Calculated properties

Q: What does r2SCAN meta-GGA give for Sr2CoScPO3 in P4/nmm, #129?
A: The mean Bader basin volume V_Bader of Sr is 17.0 Å3, the mean Bader basin volume V_Bader of Co is 12.8 Å3, the mean Bader basin volume V_Bader of Sc is 8.5 Å3, the mean Bader basin volume V_Bader of P is 22.3 Å3 and the mean Bader basin volume V_Bader of O is 15.1 Å3.

Q: What does r2SCAN+rVV10 give for Na3NdTb2Se6 in C2/m (remark: 4f levels left out)?
A: The calculated smallest valence-to-conduction band separation at the same k-point is 2.54 eV.

Q: What does r2SCAN meta-GGA give for Ba6Fe25S27 in P-4m2, #115?
A: The electron DOS effective mass is 1.3 m0, the conduction band effective density of states N_c at 300 K is 3.7e+19 cm^-3, the energy distance to the next-lowest conduction band with the same spin orientation is 0.01 eV, the spin splitting between the conduction band edges is 0.17 eV, the hole eff. mass is 11 m0 and the density of states effective mass of holes is 9.0 m0.

Task: estimate the r2SCAN+rVV10 result for CaSbS2F in P4/nmm, #129.
Answer: ∂E_g/∂p -39.1 meV/GPa, calculated volume deformation potential of the band gap a_V 2.20 eV, calculated direct-gap volume deformation potential a_V 2.20 eV and modulus of hydrostatic compression 56.4 GPa

Task: estimate the r2SCAN meta-GGA result for YMg4Zn2 in P4_2/mnm, #136.
Answer: width of the hyperbolic region 0.00 eV and ⟨ε_2^inter⟩ (800–2500 nm) 57

Task: estimate the r2SCAN meta-GGA result for Au4InSb2 in P-1, #2.
Answer: ⟨q_Bader⟩(Au) -0.45 e, ⟨q_Bader⟩(In) 0.77 e and ⟨q_Bader⟩(Sb) 0.52 e

Task: estimate the r2SCAN meta-GGA result for La2Au4InGa3 in P-4m2.
Answer: DOS at E_F 0.55 per eV per atom

Task: estimate the r2SCAN meta-GGA result for Ni3(O2)4 in R-3.
Answer: ⟨μ_spin(Ni)⟩ including induced moments 1.41 μB

Q: What does r2SCAN meta-GGA give for Mn5GeSi2 in Amm2, #38?
A: The germanium site moment is -0.16 μB.

Q: What does HSE06 hybrid DFT give for Au6Sn2Ge in C2/m, #12?
A: The calculated band gap is 0.00 eV.

Task: estimate the r2SCAN meta-GGA result for BaSr2RhIn in P4/mmm.
Answer: interband contribution to ε_2 at 0.5 eV 26, interband contribution to ε_2 at 0.75 eV 21, interband contribution to ε_2 at 1 eV 16, interband contribution to ε_2 at 1.25 eV 14, interband contribution to ε_2 at 1.5 eV 13 and interband contribution to ε_2 at 2 eV 10

Q: What does r2SCAN meta-GGA give for Ba4GeP in I4_1/amd, #141?
A: The Ba 5p PDOS per atom integrated over occupied states is 6.0, the Ba 5p-band center vs. E_F (occupied states) is -14.45 eV, the Ge 4s PDOS per atom integrated over occupied states is 1.7, the Ge 4s-band center vs. E_F (occupied states) is -7.37 eV, the Ge 4p PDOS per atom integrated over occupied states is 4.3 and the Ge 4p-band center vs. E_F (occupied states) is -1.15 eV.

Q: What does r2SCAN shifted to the HSE06 gap give for Ba3SrTc2N6 in P-3m1, #164?
A: The n(E ⊥ c) at 589 nm is 2.53 and the refractive index n_c at 589 nm is 2.39.

Task: estimate the HSE06 hybrid DFT result for Cs2In2As2O7 in Imm2, #44.
Answer: calculated smallest valence-to-conduction band separation at the same k-point 4.06 eV and calculated E_gap with SO coupling 4.02 eV

Q: What does r2SCAN meta-GGA give for Sc2Pd3Si in P6_3/mmc, #194?
A: The reflectivity at 450 nm is 54 %, the reflectivity at 550 nm is 55 %, the reflectivity at 633 nm is 59 % and the reflectivity at 650 nm is 59 %.

Q: What does r2SCAN+U shifted to the HSE06 gap give for Na3SmMn3O3(AsO4)3 in P6_3/m, #176?
A: The static index of refraction (electronic only) is 1.83, the ε_∞ is 3.35, the refractive index at a wavelength of 589 nm is 1.88, the Δn (long-wavelength limit) is 0.093, the birefringence Δn at 589 nm is 0.111 and the Abbe value is 22.

Q: What does r2SCAN meta-GGA give for AgAsS2O8 in R-3, #148?
A: The E_form is -1.11 eV per atom.

Q: What does r2SCAN shifted to the HSE06 gap give for RbAu in Pm-3m?
A: The static index of refraction (electronic only) is 2.53, the ε_∞ is 6.42, the refractive index at a wavelength of 589 nm is 3.35, the direct optical absorption onset E_onset at 1 μm⁻¹ is 1.83 eV, the calculated energy difference ΔE (absorption onset minus band gap) is 1.52 eV and the direct optical absorption onset E_onset at 10 μm⁻¹ is 2.14 eV.

Q: What does r2SCAN meta-GGA give for Na2BaTiO4 in I-42m, #121?
A: The energy above the ground-state hull is 7 meV atom⁻¹, the crystal binding energy relative to isolated atoms is 5.26 eV per atom and the ρ is 4.04 g/cm3.

Q: What does r2SCAN+U give for PbUF6 in Cmme, #67?
A: The absolute value of the spin moment μ_S at the U site (SOC included) is 1.59 μB.

Q: What does r2SCAN meta-GGA give for Ca5MgCu4 in C2/m, #12?
A: The interband contribution to ε_2 at 0.5 eV is 92, the interband contribution to ε_2 at 0.75 eV is 44, the interband contribution to ε_2 at 1 eV is 28, the interband contribution to ε_2 at 1.25 eV is 16, the interband contribution to ε_2 at 1.5 eV is 10 and the interband contribution to ε_2 at 2 eV is 5.1.

Task: estimate the r2SCAN+rVV10 result for K2U2HfS6 in C2/m.
Answer: calculated E_gap with SO coupling 0.00 eV

Q: What does r2SCAN meta-GGA give for LaFeNiP2 in I-4m2 (remark: metallic, and in good metals electrons carry most of the heat)?
A: The Pugh ratio (K/G) is 1.93, the v_l is 5.34 km s⁻¹, the transverse acoustic velocity is 2.96 km s⁻¹, the average acoustic velocity is 3.29 km s⁻¹, the Debye temp. is 385 K and the theoretical minimum κ_L is 0.97 W/(m K).

Q: What does r2SCAN meta-GGA give for Ac3Re2O10 in C2/m, #12?
A: The effective electron mass at 12° to the a* axis is 2.3 m0, the m_e*[010] is 2.5 m0 and the electron m* at 12° relative to the c axis is 8.1 m0.

Task: estimate the r2SCAN with spin–orbit coupling result for C18H26 in P-1.
Answer: spin-orbit-induced spin splitting in the valence band 0.00 meV, valence-band spin-splitting coefficient α 0.00 eV Å, conduction-band spin splitting 0.00 meV and SOC-induced spin-splitting parameter α (conduction band) 0.00 eV Å

Task: estimate the r2SCAN meta-GGA result for Mn3GeC in Cmcm.
Answer: ρλ along the worst axis 54.5 ×10⁻¹⁶ Ω m²

Task: estimate the r2SCAN+rVV10 shifted to the HSE06 gap result for C10H8Cl2N2S2Sn in C2/c, #15.
Answer: static index of refraction (electronic only) 1.91, ε_∞ 3.66, refractive index at a wavelength of 589 nm 1.98, Δn (long-wavelength limit) 0.135, birefringence Δn at 589 nm 0.161 and Abbe value 17

Q: What does r2SCAN with spin–orbit coupling give for RaSr2P2 in P-3m1, #164?
A: The spin-orbit-induced spin splitting in the valence band is 0.00 meV, the valence-band spin-splitting coefficient α is 0.00 eV Å, the conduction-band spin splitting is 0.00 meV and the SOC-induced spin-splitting parameter α (conduction band) is 0.00 eV Å.

Task: estimate the HSE06 hybrid DFT result for AcCuIO6 in C2, #5.
Answer: highest Cu on-site moment magnitude within atom-centered spheres 0.77 μB

Task: estimate the r2SCAN+rVV10 shifted to the HSE06 gap result for K4Au2SbP in Amm2, #38.
Answer: calculated energy difference ΔE (absorption onset minus band gap) 0.43 eV, direct optical absorption onset E_onset at 10 μm⁻¹ 2.44 eV, α_dir(589 nm) 1.6 per μm and theoretical maximum power conversion efficiency of a 0.5 μm thick solar cell from direct absorption 20.7 %

Q: What does r2SCAN+rVV10 give for gamma-PdCl2?
A: The electron m* at 6° relative to the c axis is 0.44 m0, the effective electron mass at 6° to the a* axis is 0.82 m0 and the m_e*[010] is 1.2 m0.

Q: What does HSE06 hybrid DFT give for NaHfO(PO4) in C2/c, #15?
A: The calculated smallest valence-to-conduction band separation at the same k-point is 6.41 eV, the calculated E_gap with SO coupling is 6.37 eV and the calculated spin-orbit-corrected direct band-gap energy is 6.39 eV.